{"compound": "orthorhombic AgCd₂CCl", "space_group": "Imma", "system": "ordered Ima2 structure", "method": "DFT-PBE", "harmonic mean of the directional hole effective masses [m_e]": 1.161, "G_Hill [GPa]": 22.48, "Hill Young's modulus E_H [GPa]": 60.81, "largest normal-mode wavenumber at the simulation cell's Brillouin-zone center [cm^-1]": 482.4, "energy per atom referenced to the P4mm atomic arrangement [meV per atom]": -6.087, "Poisson's ratio from the Hill-averaged bulk and shear moduli": 0.353}
{"compound": "tetragonal Ti₂Ag", "space_group": "I4/mmm", "system": "1.5 GPa", "method": "DFT-PBEsol", "average band velocity magnitude at E_F [10⁵ m/s]": 3.425}
{"compound": "hexagonal MoReSe₄", "space_group": "P6̄m2", "method": "SevenNet-l3i5 (machine-learned potential)", "remark": "doubtful: it includes the strain energy of another functional's geometry", "enthalpy of formation [eV/atom]": -0.36}
{"compound": "monoclinic CuCd₂GaSe₄", "space_group": "Cm", "method": "MACE-MPA-0 (machine-learned potential)", "atomic volume [A^3/atom]": 26.4}
{"compound": "trigonal NaLi₂F₃", "space_group": "P3̄m1", "method": "DFT-PBEsol", "mass density [g/cm³]": 2.737, "mean nearest-neighbour (NN) spacing [Å]": 2.090}
{"compound": "YSc2InN4", "space_group": "R3m", "method": "PW91", "average electron effective mass [m_e]": 0.42}
{"compound": "hexagonal titanium monosulfide (TiS)", "space_group": "P6₃/mmc", "method": "DFT-PBEsol", "DOS within ~0.2 eV of E_F [states/eV per atom]": 0.606, "average band velocity magnitude at E_F [10⁵ m/s]": 2.705}
{"compound": "trigonal InGaAs₂", "space_group": "P3m1", "system": "(112̄0) biaxial strain, ε = -0.75%", "method": "PET-OMat-S+D3(BJ) (machine-learned potential)", "atomic volume [A^3/atom]": 25.6}
{"compound": "trigonal Mo₂SeTe₃", "space_group": "P3m1", "method": "rVV10", "atomic volume [A^3/atom]": 25.2}
{"compound": "Sn2Ge3Si3", "space_group": "Pm", "system": "-2.4% biaxial strain in the (001) plane", "method": "DFT-r2SCAN", "energy relative to the unstrained structure [meV per atom]": 14.96, "direction-averaged in-plane stress σ_ip (positive for tension) [GPa]": -4.136}
{"compound": "orthorhombic InGaAl₂Sb₄", "space_group": "Pmm2", "system": "4 GPa", "method": "DFT-PBEsol", "calculated E_g (direct) [eV]": 0.792}
{"compound": "hexagonal BiVS₄", "space_group": "P6̄m2", "system": "uniaxially strained by +2.4% along [112̄0]", "method": "PBE+D3(BJ)", "DOS within ~0.2 eV of E_F [states/eV per atom]": 0.753, "spin polarization around the Fermi energy [%]": -16.58, "maximum local spin moment [Bohr magnetons]": 0.852, "energy relative to the unstrained structure [meV per atom]": 3.112, "uniaxial stress σ (positive in tension) [GPa]": 1.628}
{"compound": "rhombohedral SnSi₄C₅", "space_group": "R3m", "system": "9 GPa", "method": "DFT-PBE", "remark": "without LO-TO splitting", "highest phonon wavenumber at q = 0 (without LO–TO splitting) [cm^-1]": 954}
{"compound": "VSi2", "space_group": "Fddd", "method": "DFT-PBEsol", "DOS within ~0.2 eV of E_F [states/eV per atom]": 0.498}
{"compound": "trigonal GeSi₅C₆", "space_group": "P3m1", "system": "(0001) biaxial strain, ε = -1.5%", "method": "SevenNet-l3i5 (machine-learned potential)", "wavenumber of the lowest-lying optical phonon at the Brillouin zone centre (negative if imaginary) [cm^-1]": 103.2}
{"compound": "monoclinic V₃Se₄", "space_group": "C2/m", "system": "(001) biaxial strain, ε = +2%", "method": "DFT-r2SCAN", "DOS within ~0.2 eV of E_F [states/eV per atom]": 0.748, "spin polarization around the Fermi energy [%]": 23.69, "maximum local spin moment [Bohr magnetons]": 1.914}
{"compound": "orthorhombic V₂PBr", "space_group": "Amm2", "system": "10 GPa", "method": "DFT (LDA)", "total magnetic moment per atom [μB per atom]": 0.00}
{"compound": "Bi2SSeTe", "system": "sheet, -1.5% biaxial strain in its plane", "method": "DFT-PBEsol", "energy relative to the unstrained structure [meV per atom]": 4.024, "average in-plane stress (tensile positive) [N/m]": -1.315}
{"compound": "trigonal boron antimonide (BSb)", "space_group": "P3m1", "method": "r2SCAN+rVV10", "remark": "without LO-TO splitting", "highest phonon wavenumber at q = 0 (without LO–TO splitting) [cm^-1]": 591}
{"compound": "hexagonal indium monotelluride (InTe)", "space_group": "P6̄m2", "method": "PBE+D3(BJ)", "remark": "without LO-TO splitting", "highest phonon wavenumber at q = 0 (without LO–TO splitting) [cm^-1]": 202}
{"compound": "trigonal InBAs₂", "space_group": "P3m1", "system": "lattice parameters set to InBP₂ values", "method": "revPBE", "DOS within ~0.2 eV of E_F [states/eV per atom]": 0.183, "average band velocity magnitude at E_F [10⁵ m/s]": 4.248}
{"compound": "monoclinic IrAgCdSn", "space_group": "P2₁", "method": "PET-OMAD-S (machine-learned potential)", "atomic volume [A^3/atom]": 18.2}
{"compound": "HgMgS2", "space_group": "P3m1", "method": "DFT (LDA)", "harmonic mean of the directional hole effective masses [m_e]": 0.281, "G_Hill [GPa]": 12.63, "Hill Young's modulus E_H [GPa]": 35.68, "stiffness matrix element C11 [GPa]": 92.40, "stiffness matrix element C12 [GPa]": 65.35}
{"compound": "CaZnTe2", "space_group": "R-3m", "method": "SCAN", "calculated E_g (direct) [eV]": 1.399}
{"compound": "monoclinic RuPd₂NiSi₄", "space_group": "Pm", "system": "uniaxially strained by -1.2% along [100]", "method": "DFT-PBE", "DOS within ~0.2 eV of E_F [states/eV per atom]": 0.287, "energy relative to the unstrained structure [meV per atom]": 0.978, "uniaxial stress σ (positive in tension) [GPa]": -1.909}
{"compound": "tetragonal Hf₂TiSiO₈", "space_group": "I4̄m2", "system": "ε_biax = +2% in the (001) plane, all other strains zero", "method": "PET-OMat-S+D3(BJ) (machine-learned potential)", "energy relative to the unstrained structure [meV per atom]": 12.75, "direction-averaged in-plane stress σ_ip (positive for tension) [GPa]": 8.398}
{"compound": "rhombohedral Al₂PSb", "space_group": "R3m", "system": "(0001) biaxial strain, ε = -0.8%", "method": "DFT-PBEsol", "atomic volume [A^3/atom]": 24.3}
{"compound": "monoclinic ZrTi₅N₆", "space_group": "C2/m", "method": "MS2", "remark": "doubtful: it includes the strain energy of another functional's geometry", "enthalpy of formation [eV/atom]": -1.81}
{"compound": "AgTaO3", "space_group": "Pm-3m", "system": "-3% biaxial strain in the (001) plane, other dimensions held", "method": "DFT-PBEsol", "wavenumber of the lowest-lying optical phonon at the Brillouin zone centre (negative if imaginary) [cm^-1]": -162.0}
{"compound": "orthorhombic GeSi₅", "space_group": "Imm2", "system": "sheared by +3.6% between the [100] and [001] axes", "method": "DFT-PBE", "harmonic mean of the directional hole effective masses [m_e]": 0.210, "energy relative to the unstrained structure [meV per atom]": 6.307, "shearing stress [GPa]": 2.681}
{"compound": "orthorhombic In₄P₂NSb", "space_group": "Pmm2", "method": "DFT-PBE", "DOS within ~0.2 eV of E_F [states/eV per atom]": 0.221}
{"compound": "hexagonal barium monogermanide (BaGe)", "space_group": "P6₃/mmc", "system": "wurtzite-type initial configuration", "method": "DFT-r2SCAN", "calculated energy gap [eV]": 0.00}